{"compound": "InGaZnO4 in a low-density amorphous state at 5.24 g/cm³", "system": "O atom (bonded to 1 In, 1 Ga and 1 Zn; 3.79 Å from the defect) at interstitial H (charge -1; as H on metal; nearest metals In at 1.8 Å, In at 1.9 Å, Zn at 2.8 Å, Zn at 3.0 Å and Zn at 3.3 Å)", "method": "DFT-r2SCAN", "remark": "not checked against measurements; a learned potential made the glass; usually not the lowest form at this charge; includes a lasting rearrangement of the glass; without the cell's charged background, about 0.2 eV higher per unit of positive charge; with the core hole its sign may differ", "initial-state O 1s binding-energy shift (relative to its element's mean in the defect-free film) [eV]": -0.47, "initial-state O 1s binding-energy shift (relative to the same atom without the defect) [eV]": -0.07}